- In-Ga-Zn oxide (amorphous, 5:1:3 metal atomic ratio), O atom (bonded to 1 In and 3 Zn; 2.78 Å from the defect) at interstitial H (charge +1; as a hydroxyl; nearest metals Zn at 2.4 Å, Zn at 2.5 Å, Zn at 2.5 Å, In at 2.6 Å and In at 2.7 Å): r2SCAN meta-GGA (remark: not checked against measurements; a learned potential made the glass; the structure isn't a minimum in HSE06; includes a lasting rearrangement of the glass; without the cell's charged background, about 0.2 eV higher per unit of positive charge; with the core hole its sign may differ) initial-state ΔBE(O 1s) vs. the O mean in the defect-free film 0.25 eV, initial-state oxygen 1s core-electron binding energy minus that of the same atom without the defect 0.41 eV
- [MoO(C₆H₄O₂)(OH)(H₂O)] species in an aqueous medium, distorted trigonal bipyramidal, doublet, ligand bound by 2 phenolic O; ligand, in any protonation state: catecholate: ωB97M-V/SMD//B3LYP-D4 with no outer waters HOMO eigenvalue -8.133 eV, ε_LUMO (orbital may be diffuse) -0.361 eV, gas-to-solution transfer energy (continuum solvent model) -106.0 kJ/mol, μ 7.64 D